DFT results

When tetragonal V₂Sb (vanadium antimonide) (I4/mmm) is calculated with r²SCAN (remark: the magnetic order is undecided), the magnetic moment per atom is 0.0 μB/atom.
When rhombohedral CsNb₃O₆ (cesium niobium oxide) (R3̄) is calculated with r²SCAN+rVV10, the magnetic moment per atom is 0.0 μB/atom.
When hexagonal La₃BeAlO₇ (lanthanum beryllium aluminum oxide) (P6₃) is calculated with r²SCAN, the magnetic moment per atom is 0.0 μB/atom.
We ran r²SCAN on LiRuAlSi (F-43m) and found that its magnetic moment per atom is 0.0 μB/atom.
We ran r²SCAN on trigonal Zr₂KO₂N (P3̄m1) and found that its magnetic moment per atom is 0.0 μB/atom.
We ran GGA-PBEsol on triclinic SnV₁₆S₂₄ (tin vanadium sulfide) (P1̄) and found that its magnetic moment per atom is 0.0 μB/atom.
We ran r²SCAN on hexagonal La₃SnN (lanthanum tin nitride) (P6₃/mmc) and found that its magnetic moment per atom is 0.3 μB/atom.
When orthorhombic intermetallic TaWMoAl (Pmmm) is calculated with r²SCAN, the magnetic moment per atom is 0.0 μB/atom.